Relaxed structures from a DFT study of Bi at the Σ9 (111)/(-1-15)[1-10] asymmetric tilt grain boundary in fcc Cu

They can include metastable forms and reference structures, such as a clean host or a free molecule. Learned potentials proposed many of the starting structures, and made any amorphous part.

A periodic cell (BiCu215), relaxed in r2SCAN with the first 36 atoms held:
216
Lattice="7.5851 0 0 0 13.1378 0 0 6.1468 25.0538" pbc="T T T"
Cu 1.896 10.55 0.314
Cu 4.425 10.55 0.314
Cu 6.953 10.55 0.314
Cu 0.632 3.901 0.611
Cu 3.16 3.901 0.611
Cu 5.689 3.901 0.611
Cu 0.632 8.397 0.719
Cu 3.16 8.397 0.719
Cu 5.689 8.397 0.719
Cu 0.632 12.744 0.746
Cu 3.16 12.744 0.746
Cu 5.689 12.744 0.746
Cu 1.896 1.789 0.836
Cu 4.425 1.789 0.836
Cu 6.953 1.789 0.836
Cu 1.896 6.117 0.781
Cu 4.425 6.117 0.781
Cu 6.953 6.117 0.781
Cu 0.632 15.671 23.063
Cu 3.16 15.671 23.063
Cu 5.689 15.671 23.063
Cu 1.896 9.427 23.231
Cu 4.425 9.427 23.231
Cu 6.953 9.427 23.231
Cu 0.632 18.055 23.549
Cu 3.16 18.055 23.549
Cu 5.689 18.055 23.549
Cu 0.632 11.553 23.761
Cu 3.16 11.553 23.761
Cu 5.689 11.553 23.761
Cu 0.632 7.413 23.896
Cu 3.16 7.413 23.896
Cu 5.689 7.413 23.896
Cu 1.896 13.727 23.872
Cu 4.425 13.727 23.872
Cu 6.953 13.727 23.872
Cu 0.635 9.895 2.618
Cu 3.165 9.895 2.618
Cu 5.693 9.896 2.622
Cu 1.899 12.021 2.733
Cu 4.428 12.023 2.737
Cu 6.955 12.023 2.738
Cu 0.634 1.074 2.824
Cu 3.165 1.074 2.823
Cu 5.693 1.075 2.826
Cu 1.902 3.293 2.772
Cu 4.431 3.294 2.771
Cu 6.959 3.294 2.771
Cu 0.636 5.443 2.79
Cu 3.164 5.443 2.789
Cu 5.693 5.445 2.791
Cu 1.901 7.665 2.753
Cu 4.429 7.666 2.756
Cu 6.958 7.666 2.756
Cu 1.906 9.142 4.736
Cu 4.435 9.147 4.743
Cu 6.963 9.147 4.742
Cu 0.641 2.558 4.83
Cu 3.174 2.559 4.829
Cu 5.7 2.562 4.831
Cu 1.906 4.74 4.845
Cu 4.434 4.743 4.844
Cu 6.963 4.743 4.845
Cu 0.643 6.937 4.801
Cu 3.17 6.937 4.801
Cu 5.699 6.94 4.805
Cu 0.64 11.305 4.772
Cu 3.17 11.305 4.772
Cu 5.697 11.31 4.784
Cu 1.905 13.49 4.822
Cu 4.436 13.493 4.83
Cu 6.96 13.494 4.832
Cu 0.643 8.403 6.82
Cu 3.173 8.403 6.821
Cu 5.701 8.412 6.827
Cu 1.908 10.565 6.825
Cu 4.435 10.581 6.846
Cu 6.964 10.581 6.845
Cu 0.642 12.768 6.84
Cu 3.175 12.767 6.839
Cu 1.909 1.824 6.865
Cu 4.444 1.832 6.877
Cu 6.959 1.833 6.879
Cu 0.641 4.009 6.898
Cu 3.174 4.008 6.897
Cu 5.7 4.016 6.9
Cu 1.907 6.213 6.866
Cu 4.435 6.218 6.865
Cu 6.965 6.218 6.866
Cu 5.7 12.78 6.866
Cu 1.915 12.009 8.828
Cu 1.914 3.266 8.949
Cu 0.646 5.488 8.907
Cu 3.178 5.487 8.907
Cu 5.705 5.497 8.906
Cu 1.914 7.692 8.899
Cu 4.443 7.698 8.901
Cu 6.969 7.698 8.901
Cu 0.647 9.829 8.918
Cu 3.18 9.829 8.919
Cu 5.706 9.844 8.929
Cu 4.443 12.054 8.878
Cu 6.971 12.053 8.878
Cu 0.633 14.244 8.89
Cu 3.197 14.243 8.887
Cu 4.46 3.277 8.972
Cu 6.953 3.278 8.974
Cu 5.707 14.263 8.957
Cu 1.919 13.427 10.781
Cu 1.913 4.73 10.927
Cu 4.443 4.739 10.936
Cu 6.969 4.74 10.938
Cu 0.653 7.005 10.923
Cu 3.179 7.004 10.923
Cu 5.709 6.999 10.924
Cu 0.645 11.31 10.88
Cu 3.193 11.31 10.882
Cu 5.711 11.323 10.89
Cu 4.462 13.502 10.962
Cu 6.959 13.5 10.961
Cu 0.598 15.71 11.017
Cu 3.235 15.708 11.012
Cu 1.919 9.214 11.112
Cu 4.451 9.208 11.115
Cu 6.972 9.208 11.116
Cu 5.708 15.727 11.384
Cu 0.649 5.508 12.863
Cu 3.168 5.508 12.862
Cu 5.701 5.496 12.863
Cu 1.918 11.757 12.901
Cu 4.454 11.831 12.897
Cu 6.967 11.828 12.896
Cu 1.911 7.694 13.007
Cu 4.443 7.68 13.007
Cu 6.965 7.68 13.008
Bi 1.916 14.528 13.102
Cu 4.544 14.362 13.251
Cu 6.875 14.358 13.25
Cu 0.637 9.801 13.567
Cu 3.192 9.799 13.563
Cu 5.707 9.803 13.56
Cu 4.447 3.621 13.835
Cu 6.958 3.616 13.83
Cu 1.911 3.806 14.076
Cu 0.625 12.697 14.79
Cu 3.204 12.699 14.789
Cu 5.708 12.711 14.778
Cu 1.906 6.11 14.882
Cu 4.432 6.052 14.859
Cu 6.964 6.052 14.858
Cu 4.445 8.449 15.324
Cu 6.974 8.45 15.325
Cu 1.918 8.48 15.331
Cu 0.595 15.143 15.415
Cu 3.229 15.146 15.417
Cu 5.705 15.113 15.353
Cu 4.442 10.836 15.77
Cu 6.962 10.838 15.771
Cu 1.909 10.86 15.772
Cu 5.7 4.318 16.032
Cu 0.622 4.365 16.097
Cu 3.192 4.366 16.098
Cu 5.702 6.836 16.829
Cu 0.642 6.856 16.847
Cu 3.177 6.857 16.847
Cu 1.91 13.417 16.773
Cu 4.444 13.41 16.782
Cu 6.962 13.41 16.783
Cu 0.647 9.25 17.361
Cu 3.175 9.25 17.361
Cu 5.703 9.237 17.358
Cu 1.907 15.825 17.441
Cu 4.448 15.819 17.454
Cu 6.952 15.818 17.453
Cu 0.64 11.62 17.904
Cu 3.167 11.62 17.904
Cu 5.695 11.611 17.909
Cu 1.905 5.129 18.096
Cu 4.443 5.12 18.092
Cu 6.952 5.118 18.092
Cu 0.642 14.146 18.815
Cu 3.17 14.145 18.815
Cu 5.699 14.139 18.824
Cu 1.909 7.608 18.894
Cu 4.439 7.602 18.888
Cu 6.963 7.601 18.888
Cu 1.903 9.974 19.428
Cu 4.43 9.968 19.429
Cu 6.959 9.968 19.428
Cu 0.639 16.58 19.464
Cu 3.168 16.58 19.465
Cu 5.696 16.578 19.474
Cu 1.9 12.365 19.945
Cu 4.426 12.361 19.947
Cu 6.96 12.361 19.947
Cu 0.635 5.847 20.099
Cu 3.168 5.847 20.099
Cu 5.694 5.847 20.105
Cu 1.904 14.942 20.864
Cu 4.43 14.942 20.869
Cu 6.962 14.942 20.869
Cu 0.637 8.373 21.026
Cu 3.168 8.372 21.026
Cu 5.695 8.371 21.026
Cu 0.631 10.755 21.458
Cu 3.159 10.755 21.459
Cu 5.687 10.755 21.458
Cu 1.898 17.28 21.527
Cu 4.426 17.28 21.529
Cu 6.955 17.28 21.529
Cu 0.638 13.15 21.899
Cu 3.165 13.149 21.899
Cu 5.694 13.15 21.897
Cu 1.897 6.532 22.064
Cu 4.425 6.533 22.068
Cu 6.955 6.533 22.067

A periodic cell (BiCu215), relaxed in r2SCAN with the first 36 atoms held:
216
Lattice="7.5851 0 0 0 13.1378 0 0 6.1468 25.0538" pbc="T T T"
Cu 1.896 10.55 0.314
Cu 4.425 10.55 0.314
Cu 6.953 10.55 0.314
Cu 0.632 3.901 0.611
Cu 3.16 3.901 0.611
Cu 5.689 3.901 0.611
Cu 0.632 8.397 0.719
Cu 3.16 8.397 0.719
Cu 5.689 8.397 0.719
Cu 0.632 12.744 0.746
Cu 3.16 12.744 0.746
Cu 5.689 12.744 0.746
Cu 1.896 1.789 0.836
Cu 4.425 1.789 0.836
Cu 6.953 1.789 0.836
Cu 1.896 6.117 0.781
Cu 4.425 6.117 0.781
Cu 6.953 6.117 0.781
Cu 0.632 15.671 23.063
Cu 3.16 15.671 23.063
Cu 5.689 15.671 23.063
Cu 1.896 9.427 23.231
Cu 4.425 9.427 23.231
Cu 6.953 9.427 23.231
Cu 0.632 18.055 23.549
Cu 3.16 18.055 23.549
Cu 5.689 18.055 23.549
Cu 0.632 11.553 23.761
Cu 3.16 11.553 23.761
Cu 5.689 11.553 23.761
Cu 0.632 7.413 23.896
Cu 3.16 7.413 23.896
Cu 5.689 7.413 23.896
Cu 1.896 13.727 23.872
Cu 4.425 13.727 23.872
Cu 6.953 13.727 23.872
Cu 0.636 9.888 2.62
Cu 3.165 9.887 2.62
Cu 5.693 9.889 2.627
Cu 1.9 12.014 2.732
Cu 4.429 12.015 2.736
Cu 6.955 12.015 2.737
Cu 0.635 1.068 2.822
Cu 3.166 1.068 2.822
Cu 5.692 1.069 2.824
Cu 1.902 3.288 2.769
Cu 4.431 3.29 2.77
Cu 6.959 3.289 2.771
Cu 0.637 5.436 2.794
Cu 3.164 5.436 2.793
Cu 5.694 5.439 2.795
Cu 1.9 7.66 2.752
Cu 4.429 7.662 2.753
Cu 6.958 7.662 2.753
Cu 1.906 9.13 4.74
Cu 4.435 9.136 4.748
Cu 6.963 9.135 4.747
Cu 0.644 2.55 4.825
Cu 3.173 2.55 4.824
Cu 5.7 2.554 4.825
Cu 0.642 6.928 4.796
Cu 3.17 6.929 4.795
Cu 5.7 6.933 4.798
Cu 0.641 11.289 4.771
Cu 3.171 11.288 4.771
Cu 5.698 11.297 4.788
Cu 1.906 13.477 4.818
Cu 4.437 13.48 4.826
Cu 6.96 13.481 4.828
Cu 1.907 4.724 4.856
Cu 4.436 4.728 4.856
Cu 6.963 4.728 4.856
Cu 1.912 1.814 6.85
Cu 0.645 8.395 6.824
Cu 3.174 8.395 6.825
Cu 5.702 8.403 6.829
Cu 1.909 10.549 6.835
Cu 0.642 12.736 6.83
Cu 3.178 12.737 6.829
Cu 4.453 1.827 6.857
Cu 6.956 1.828 6.858
Cu 0.64 3.983 6.921
Cu 3.18 3.983 6.92
Cu 5.703 3.992 6.928
Cu 1.908 6.204 6.85
Cu 4.438 6.21 6.851
Cu 6.965 6.21 6.852
Cu 4.439 10.566 6.86
Cu 6.964 10.566 6.86
Cu 5.701 12.758 6.864
Cu 1.917 11.989 8.842
Cu 0.604 14.223 8.806
Cu 3.232 14.223 8.805
Cu 0.645 5.478 8.876
Cu 3.179 5.479 8.877
Cu 5.705 5.487 8.878
Cu 1.914 7.684 8.89
Cu 4.442 7.691 8.893
Cu 6.971 7.691 8.892
Cu 0.649 9.827 8.944
Cu 3.18 9.827 8.944
Cu 4.451 12.037 8.904
Cu 6.969 12.037 8.904
Cu 5.71 14.243 8.912
Cu 1.915 3.235 8.994
Cu 5.707 9.837 8.952
Cu 4.445 3.23 9.056
Cu 6.97 3.229 9.062
Cu 1.911 4.791 10.866
Cu 4.451 4.802 10.88
Cu 6.958 4.804 10.883
Cu 0.651 7.015 10.914
Cu 3.179 7.014 10.913
Cu 5.707 7.015 10.915
Cu 0.638 11.301 10.936
Cu 3.2 11.302 10.937
Cu 5.712 11.341 10.933
Cu 4.538 13.594 10.984
Cu 6.883 13.597 10.986
Cu 1.92 9.207 11.122
Cu 4.454 9.208 11.128
Cu 6.969 9.207 11.125
Bi 1.919 13.793 11.052
Cu 5.707 15.834 11.556
Cu 0.605 2.937 11.895
Cu 3.224 2.942 11.899
Cu 0.642 5.43 12.848
Cu 3.171 5.43 12.848
Cu 5.699 5.432 12.853
Cu 4.453 11.855 12.947
Cu 6.968 11.853 12.947
Cu 1.909 7.632 12.992
Cu 4.438 7.63 12.995
Cu 6.964 7.631 12.994
Cu 1.917 11.787 13.009
Cu 4.468 14.368 13.324
Cu 6.953 14.365 13.325
Cu 0.638 9.767 13.491
Cu 3.191 9.766 13.49
Cu 5.707 9.779 13.5
Cu 1.917 14.428 13.529
Cu 4.454 3.616 13.966
Cu 6.949 3.612 13.963
Cu 1.909 3.661 14.016
Cu 0.634 12.741 14.825
Cu 3.197 12.742 14.825
Cu 5.707 12.738 14.814
Cu 4.431 6.043 14.851
Cu 6.959 6.043 14.851
Cu 1.903 6.06 14.856
Cu 1.917 8.461 15.294
Cu 4.445 8.451 15.296
Cu 6.973 8.452 15.295
Cu 0.617 15.132 15.444
Cu 3.207 15.133 15.445
Cu 5.705 15.109 15.412
Cu 1.91 10.847 15.727
Cu 4.44 10.838 15.739
Cu 6.964 10.838 15.738
Cu 5.697 4.337 16.08
Cu 0.636 4.356 16.095
Cu 3.172 4.356 16.096
Cu 5.699 6.845 16.819
Cu 0.642 6.852 16.822
Cu 3.173 6.853 16.822
Cu 1.91 13.423 16.805
Cu 4.445 13.415 16.82
Cu 6.961 13.415 16.819
Cu 0.647 9.245 17.333
Cu 3.174 9.246 17.333
Cu 5.702 9.239 17.335
Cu 1.905 15.832 17.47
Cu 4.441 15.828 17.478
Cu 6.956 15.827 17.477
Cu 0.642 11.607 17.888
Cu 3.166 11.607 17.888
Cu 5.696 11.6 17.896
Cu 1.903 5.136 18.1
Cu 4.434 5.131 18.098
Cu 6.957 5.131 18.098
Cu 0.642 14.151 18.837
Cu 3.169 14.151 18.836
Cu 5.698 14.15 18.848
Cu 1.906 7.606 18.871
Cu 4.434 7.603 18.87
Cu 6.962 7.604 18.87
Cu 1.902 9.966 19.415
Cu 4.429 9.964 19.416
Cu 6.959 9.965 19.414
Cu 0.638 16.59 19.479
Cu 3.166 16.59 19.479
Cu 5.695 16.592 19.485
Cu 1.9 12.354 19.94
Cu 4.426 12.353 19.938
Cu 6.959 12.353 19.938
Cu 0.634 5.858 20.102
Cu 3.165 5.858 20.103
Cu 5.693 5.859 20.103
Cu 1.903 14.946 20.877
Cu 4.43 14.948 20.882
Cu 6.961 14.949 20.882
Cu 0.637 8.371 21.014
Cu 3.165 8.371 21.014
Cu 5.694 8.372 21.013
Cu 0.631 10.75 21.454
Cu 3.159 10.75 21.455
Cu 5.688 10.75 21.453
Cu 1.897 17.287 21.532
Cu 4.425 17.289 21.533
Cu 6.954 17.29 21.533
Cu 0.637 13.146 21.894
Cu 3.165 13.145 21.894
Cu 5.693 13.145 21.892
Cu 1.897 6.538 22.068
Cu 4.426 6.54 22.069
Cu 6.954 6.539 22.069

A periodic cell (BiCu215), relaxed in r2SCAN with the first 36 atoms held:
216
Lattice="7.5851 0 0 0 13.1378 0 0 6.1468 25.0538" pbc="T T T"
Cu 1.896 10.55 0.314
Cu 4.425 10.55 0.314
Cu 6.953 10.55 0.314
Cu 0.632 3.901 0.611
Cu 3.16 3.901 0.611
Cu 5.689 3.901 0.611
Cu 0.632 8.397 0.719
Cu 3.16 8.397 0.719
Cu 5.689 8.397 0.719
Cu 0.632 12.744 0.746
Cu 3.16 12.744 0.746
Cu 5.689 12.744 0.746
Cu 1.896 1.789 0.836
Cu 4.425 1.789 0.836
Cu 6.953 1.789 0.836
Cu 1.896 6.117 0.781
Cu 4.425 6.117 0.781
Cu 6.953 6.117 0.781
Cu 0.632 15.671 23.063
Cu 3.16 15.671 23.063
Cu 5.689 15.671 23.063
Cu 1.896 9.427 23.231
Cu 4.425 9.427 23.231
Cu 6.953 9.427 23.231
Cu 0.632 18.055 23.549
Cu 3.16 18.055 23.549
Cu 5.689 18.055 23.549
Cu 0.632 11.553 23.761
Cu 3.16 11.553 23.761
Cu 5.689 11.553 23.761
Cu 0.632 7.413 23.896
Cu 3.16 7.413 23.896
Cu 5.689 7.413 23.896
Cu 1.896 13.727 23.872
Cu 4.425 13.727 23.872
Cu 6.953 13.727 23.872
Cu 0.636 9.908 2.611
Cu 3.165 9.908 2.611
Cu 5.692 9.907 2.612
Cu 1.899 12.036 2.735
Cu 4.428 12.037 2.736
Cu 6.956 12.036 2.734
Cu 0.636 1.089 2.823
Cu 3.163 1.09 2.825
Cu 5.692 1.09 2.825
Cu 1.902 3.302 2.776
Cu 4.429 3.302 2.778
Cu 6.957 3.302 2.776
Cu 0.636 5.45 2.797
Cu 3.164 5.451 2.796
Cu 5.692 5.451 2.796
Cu 1.901 7.674 2.751
Cu 4.429 7.675 2.751
Cu 6.956 7.673 2.75
Cu 1.905 9.163 4.729
Cu 4.434 9.164 4.73
Cu 6.963 9.163 4.729
Cu 0.642 2.576 4.842
Cu 3.171 2.577 4.848
Cu 5.698 2.577 4.848
Cu 0.641 6.954 4.795
Cu 3.17 6.955 4.796
Cu 5.698 6.955 4.796
Cu 0.64 11.325 4.77
Cu 3.169 11.327 4.769
Cu 5.698 11.327 4.769
Cu 1.904 13.517 4.82
Cu 4.433 13.52 4.824
Cu 6.962 13.516 4.82
Cu 1.906 4.752 4.858
Cu 4.433 4.754 4.862
Cu 6.96 4.752 4.859
Cu 0.643 8.432 6.81
Cu 3.174 8.437 6.81
Cu 5.698 8.438 6.81
Cu 1.906 10.601 6.828
Cu 4.435 10.607 6.827
Cu 6.963 10.601 6.829
Cu 0.643 12.802 6.825
Cu 3.172 12.807 6.825
Cu 5.701 12.807 6.825
Cu 1.908 1.848 6.893
Cu 6.965 1.848 6.892
Cu 4.436 1.858 6.907
Cu 0.642 4.025 6.924
Cu 3.174 4.025 6.936
Cu 5.695 4.025 6.937
Cu 1.907 6.24 6.853
Cu 4.435 6.248 6.854
Cu 6.962 6.241 6.854
Cu 1.915 12.1 8.819
Cu 4.442 12.11 8.82
Cu 6.968 12.1 8.819
Cu 0.648 5.535 8.893
Cu 3.191 5.54 8.887
Cu 5.689 5.541 8.887
Cu 1.93 7.739 8.873
Cu 4.442 7.747 8.896
Cu 6.953 7.739 8.874
Cu 0.647 9.87 8.914
Cu 3.181 9.882 8.914
Cu 5.7 9.881 8.916
Cu 0.649 14.269 8.935
Cu 3.18 14.281 8.937
Cu 5.703 14.28 8.937
Cu 1.908 3.256 9.009
Cu 6.972 3.253 9.01
Cu 4.439 3.276 9.077
Cu 1.993 4.762 10.823
Cu 6.894 4.759 10.822
Cu 0.653 11.437 10.791
Cu 3.187 11.432 10.796
Cu 5.701 11.433 10.797
Cu 4.442 4.799 10.937
Cu 3.186 7.098 10.944
Cu 5.702 7.098 10.945
Cu 0.651 7.212 10.862
Cu 1.924 13.587 10.938
Cu 4.444 13.602 10.947
Cu 6.966 13.587 10.936
Cu 1.927 9.351 11.132
Cu 6.966 9.354 11.142
Cu 4.446 9.323 11.175
Cu 0.65 15.727 11.339
Cu 3.182 15.77 11.459
Cu 5.704 15.767 11.454
Cu 1.915 11.83 12.791
Cu 6.97 11.832 12.791
Cu 4.442 11.853 12.795
Bi 0.645 5.502 12.883
Cu 3.251 5.541 12.909
Cu 5.625 5.543 12.909
Cu 4.437 7.777 13.068
Cu 1.965 7.886 13.057
Cu 6.912 7.883 13.06
Cu 1.912 14.293 13.223
Cu 4.447 14.331 13.237
Cu 6.978 14.292 13.221
Cu 0.648 9.942 13.744
Cu 3.189 9.941 13.735
Cu 5.695 9.94 13.733
Cu 1.984 3.465 13.846
Cu 6.881 3.464 13.843
Cu 4.434 3.566 13.786
Cu 0.649 12.639 14.698
Cu 3.178 12.641 14.699
Cu 5.706 12.642 14.7
Cu 4.438 6.087 14.942
Cu 1.99 6.142 15.004
Cu 6.885 6.14 15.005
Cu 0.645 15.042 15.299
Cu 3.186 15.03 15.312
Cu 5.692 15.031 15.313
Cu 1.916 8.513 15.416
Cu 4.444 8.477 15.401
Cu 6.971 8.511 15.417
Cu 1.91 10.886 15.887
Cu 4.438 10.87 15.878
Cu 6.966 10.885 15.889
Cu 0.642 4.291 15.976
Cu 3.181 4.266 15.985
Cu 5.689 4.265 15.986
Cu 1.907 13.363 16.719
Cu 4.438 13.357 16.722
Cu 6.968 13.364 16.719
Cu 0.646 6.872 16.913
Cu 3.191 6.875 16.937
Cu 5.686 6.873 16.937
Cu 0.645 9.259 17.442
Cu 3.177 9.259 17.439
Cu 5.697 9.257 17.44
Cu 1.904 15.777 17.372
Cu 4.434 15.769 17.388
Cu 6.965 15.778 17.372
Cu 1.905 5.075 18.023
Cu 4.433 5.066 18.037
Cu 6.961 5.075 18.022
Cu 0.64 11.636 17.974
Cu 3.167 11.633 17.971
Cu 5.697 11.632 17.971
Cu 0.641 14.127 18.769
Cu 3.166 14.124 18.77
Cu 5.7 14.124 18.77
Cu 1.906 7.606 18.957
Cu 4.436 7.609 18.971
Cu 6.965 7.606 18.957
Cu 3.163 16.548 19.419
Cu 5.699 16.549 19.419
Cu 0.638 16.552 19.416
Cu 1.903 9.979 19.481
Cu 4.43 9.981 19.484
Cu 6.957 9.979 19.48
Cu 1.9 12.386 19.982
Cu 4.428 12.388 19.979
Cu 6.957 12.387 19.981
Cu 0.636 5.802 20.063
Cu 3.163 5.801 20.067
Cu 5.695 5.802 20.067
Cu 1.901 14.932 20.835
Cu 4.431 14.932 20.831
Cu 6.96 14.932 20.834
Cu 0.639 8.378 21.074
Cu 3.166 8.38 21.078
Cu 5.696 8.381 21.081
Cu 0.629 10.771 21.478
Cu 3.158 10.773 21.478
Cu 5.686 10.774 21.478
Cu 1.896 17.259 21.511
Cu 4.425 17.259 21.509
Cu 6.954 17.259 21.511
Cu 0.636 13.17 21.914
Cu 3.165 13.172 21.914
Cu 5.693 13.172 21.914
Cu 1.897 6.509 22.047
Cu 4.425 6.51 22.047
Cu 6.955 6.51 22.048

A slab (BiCu215), relaxed in r2SCAN with the first 36 atoms held:
216
Lattice="7.5851 0 0 0 13.1378 0 0 0 36.36" pbc="T T F"
Cu 0.634 2.524 16.839
Cu 3.162 2.524 16.839
Cu 5.69 2.524 16.839
Cu 1.898 9.424 17.022
Cu 4.426 9.424 17.022
Cu 6.955 9.424 17.022
Cu 0.634 4.901 17.358
Cu 3.162 4.901 17.358
Cu 5.69 4.901 17.358
Cu 0.634 11.555 17.568
Cu 3.162 11.555 17.568
Cu 5.69 11.555 17.568
Cu 1.898 0.599 17.704
Cu 4.426 0.599 17.704
Cu 6.955 0.599 17.704
Cu 0.634 7.413 17.713
Cu 3.162 7.413 17.713
Cu 5.69 7.413 17.713
Cu 1.898 3.541 19.184
Cu 4.426 3.541 19.184
Cu 6.955 3.541 19.184
Cu 0.634 10.026 19.457
Cu 3.162 10.026 19.457
Cu 5.69 10.026 19.457
Cu 0.634 1.389 19.61
Cu 3.162 1.389 19.61
Cu 5.69 1.389 19.61
Cu 0.634 5.734 19.612
Cu 3.162 5.734 19.612
Cu 5.69 5.734 19.612
Cu 1.898 12.249 19.642
Cu 4.426 12.249 19.642
Cu 6.955 12.249 19.642
Cu 1.898 7.91 19.709
Cu 4.426 7.91 19.709
Cu 6.955 7.91 19.709
Bi 1.919 11.898 5.814
Cu 0.65 5.723 6.541
Cu 3.179 5.723 6.541
Cu 5.707 5.72 6.542
Cu 4.504 11.905 6.474
Cu 6.919 11.905 6.474
Cu 1.911 7.92 6.813
Cu 4.442 7.924 6.811
Cu 6.965 7.924 6.812
Cu 1.921 1.3 7.031
Cu 4.455 1.257 7.046
Cu 6.97 1.257 7.047
Cu 1.915 3.772 7.619
Cu 4.441 3.766 7.616
Cu 6.974 3.765 7.616
Cu 5.712 10.048 7.592
Cu 0.656 10.056 7.568
Cu 3.182 10.055 7.568
Cu 0.677 12.69 8.363
Cu 3.16 12.689 8.363
Cu 5.71 12.698 8.404
Cu 1.915 6.16 8.552
Cu 4.443 6.16 8.551
Cu 6.972 6.16 8.551
Cu 0.652 2.047 9.017
Cu 3.181 2.047 9.017
Cu 5.708 2.043 9.014
Cu 1.918 8.552 9.16
Cu 4.439 8.557 9.154
Cu 6.983 8.557 9.154
Cu 1.915 10.964 9.675
Cu 4.438 10.965 9.685
Cu 6.976 10.965 9.685
Cu 0.648 4.418 9.783
Cu 3.178 4.418 9.783
Cu 5.705 4.413 9.777
Cu 1.913 0.306 10.424
Cu 4.432 0.3 10.414
Cu 6.98 0.301 10.414
Cu 0.649 6.884 10.58
Cu 3.179 6.884 10.58
Cu 5.707 6.889 10.572
Cu 1.91 2.712 11.118
Cu 4.439 2.71 11.115
Cu 6.966 2.71 11.116
Cu 0.648 9.301 11.184
Cu 3.174 9.301 11.184
Cu 5.705 9.298 11.186
Cu 0.647 11.707 11.746
Cu 3.168 11.707 11.746
Cu 5.7 11.708 11.745
Cu 1.908 5.146 11.838
Cu 4.438 5.146 11.836
Cu 6.962 5.146 11.836
Cu 0.642 1.031 12.509
Cu 3.171 1.031 12.51
Cu 5.699 1.028 12.499
Cu 1.91 7.624 12.656
Cu 4.436 7.624 12.654
Cu 6.967 7.624 12.655
Cu 0.64 3.45 13.185
Cu 5.698 3.449 13.191
Cu 3.172 3.45 13.185
Cu 1.905 10.012 13.237
Cu 4.432 10.015 13.232
Cu 6.963 10.015 13.231
Cu 1.902 12.432 13.772
Cu 4.429 12.434 13.768
Cu 6.961 12.434 13.768
Cu 0.639 5.858 13.871
Cu 3.169 5.857 13.872
Cu 5.697 5.86 13.869
Cu 1.904 1.811 14.595
Cu 4.434 1.808 14.596
Cu 6.959 1.809 14.596
Cu 0.64 8.385 14.809
Cu 3.169 8.386 14.811
Cu 5.698 8.385 14.801
Cu 1.9 4.141 15.293
Cu 4.429 4.142 15.293
Cu 6.957 4.143 15.293
Cu 0.631 10.786 15.261
Cu 3.162 10.786 15.261
Cu 5.69 10.784 15.257
Cu 0.639 0.057 15.726
Cu 3.167 0.057 15.726
Cu 5.695 0.054 15.722
Cu 1.901 6.534 15.862
Cu 4.43 6.534 15.862
Cu 6.957 6.534 15.862
Cu 0.639 2.891 21.511
Cu 3.167 2.891 21.511
Cu 5.696 2.892 21.511
Cu 1.903 0.659 21.645
Cu 4.432 0.659 21.646
Cu 6.96 0.659 21.645
Cu 1.903 5.021 21.62
Cu 4.431 5.021 21.62
Cu 6.959 5.022 21.62
Cu 1.905 9.425 21.642
Cu 4.434 9.426 21.642
Cu 6.962 9.426 21.642
Cu 0.639 7.206 21.716
Cu 3.168 7.206 21.716
Cu 5.696 7.206 21.716
Cu 0.64 11.579 21.663
Cu 3.168 11.579 21.663
Cu 5.696 11.579 21.663
Cu 1.912 2.144 23.638
Cu 4.441 2.144 23.637
Cu 6.969 2.144 23.637
Cu 0.646 4.31 23.67
Cu 3.175 4.31 23.67
Cu 5.703 4.31 23.671
Cu 1.91 6.489 23.738
Cu 4.438 6.489 23.739
Cu 6.966 6.489 23.738
Cu 0.647 8.694 23.721
Cu 3.176 8.694 23.722
Cu 5.704 8.694 23.723
Cu 1.911 10.878 23.723
Cu 4.439 10.878 23.722
Cu 6.968 10.878 23.722
Cu 0.647 13.073 23.698
Cu 3.175 13.073 23.698
Cu 5.704 13.073 23.698
Cu 0.647 1.406 25.727
Cu 3.175 1.407 25.727
Cu 5.703 1.407 25.727
Cu 1.911 3.589 25.738
Cu 4.439 3.589 25.738
Cu 6.968 3.588 25.738
Cu 0.647 5.767 25.781
Cu 3.175 5.767 25.781
Cu 5.704 5.767 25.782
Cu 1.911 7.962 25.785
Cu 4.44 7.962 25.786
Cu 6.968 7.962 25.786
Cu 0.646 10.153 25.783
Cu 3.175 10.153 25.784
Cu 5.703 10.154 25.783
Cu 1.91 12.348 25.768
Cu 4.438 12.348 25.767
Cu 6.967 12.348 25.767
Cu 1.921 0.681 27.8
Cu 4.449 0.682 27.8
Cu 6.978 0.681 27.8
Cu 0.655 2.866 27.799
Cu 3.184 2.866 27.799
Cu 5.712 2.866 27.798
Cu 1.92 5.048 27.828
Cu 4.448 5.048 27.828
Cu 6.977 5.048 27.828
Cu 0.656 7.238 27.84
Cu 3.185 7.239 27.84
Cu 5.713 7.239 27.841
Cu 1.92 9.43 27.84
Cu 4.449 9.43 27.84
Cu 6.976 9.43 27.84
Cu 0.656 11.623 27.827
Cu 3.185 11.623 27.827
Cu 5.713 11.623 27.826
Cu 1.924 2.138 29.846
Cu 4.453 2.138 29.845
Cu 6.981 2.138 29.845
Cu 0.66 4.321 29.863
Cu 3.188 4.321 29.863
Cu 5.716 4.321 29.863
Cu 1.925 6.51 29.879
Cu 4.453 6.51 29.88
Cu 6.981 6.51 29.88
Cu 0.66 8.703 29.881
Cu 3.188 8.704 29.881
Cu 5.717 8.703 29.882
Cu 1.924 10.898 29.872
Cu 4.453 10.898 29.872
Cu 6.981 10.898 29.872
Cu 0.661 13.091 29.851
Cu 3.189 13.091 29.851
Cu 5.717 13.091 29.851
